Calculated properties

Within phonons at Γ and the response to a field (r2SCAN), Cu2ZnSnS4 [Pmn21] (temperature: 600, bands: hse06, carriers: holes, doping: 19) is found to have an εs (AMSET input) of 11.1 and an effective POP energy of 35 meV. BaBi₂O₆ [P3̄1m] was studied in full matrix elements in PBEsol, on HSE06's bands, where its μn computed using full matrix elements equals 50 cm²/(V s). Within r2SCAN+rVV10, AlHf₂N MAX phase is found to have a G-modulus of 123 GPa and a Young's modulus of 297 GPa. Within the Boltzmann equation for a metal (r2SCAN, scaled by Ziman's formula, with PBEsol's spin-orbit correction), Hf₃O [R3̄c] is found to have a r2SCAN Ziman electron-phonon resistivity at 77 K, SOC-corrected where applicable of 9.03 micro-ohm cm. The (20-1) surface of Mn2CrO4 [C2/c] was studied in DFT-r2SCAN, where its surface energy per unit area equals 1.4 J m⁻². BrCaCl₂Rb [P4mm] was studied in r2SCAN+rVV10, where its calculated density equals 2.84 g/cm3, its energy relative to competing phases equals 28 meV atom⁻¹ and its cohesive energy of the solid equals 3.91 eV per atom. Within r2SCAN, Reuss's bound at 300 K, Hf2Se3 [Cc] is found to have a Reuss bulk modulus KR at 300 K (r2SCAN) of 71.8 GPa. Li2CdO2 [P-3m1] was studied in strained cells' levels (r2SCAN, without spin-orbit coupling), where its electron deformation potential equals 3.2 eV. Bi₂SSe₂ [R3̄m] was studied in strained cells' stresses (r2SCAN+D4), where its longitudinal modulus M passed to AMSET equals 57 GPa. W2CoB2 [Immm] was studied in Eliashberg theory (on r2SCAN's linear response, with PBEsol's spin-orbit correction), where its linear specific heat coefficient γel (r2SCAN, incl. any SOC correction) equals 8.19 mJ/(mol K²), its r2SCAN superconducting critical temperature from the anisotropic Eliashberg equations with any spin–orbit coupling (SOC) correction applied equals 0.3 K, its λep (r2SCAN, with any SOC correction) equals 0.34, its r2SCAN superconducting transition temperature from isotropic Eliashberg theory including any spin-orbit correction equals 0.1 K, its clean-limit London penetration depth (r2SCAN, with any spin-orbit correction) equals 55 nm and its clean-limit coherence length (r2SCAN, with any SOC correction) equals 2957 nm. CrO₇RbV₂ [P2/c] was studied in r2SCAN+U, where its V/N equals 13 Å³ per atom. Within PET-MAD, Nb₄Pd₅ [I4/mmm] (temperature: 1600) is found to have a thermal expansion anisotropy (α_max − α_min along the cell axes) from 300 K to 1600 K in MD with a universal potential of 27.8 10⁻⁶/K.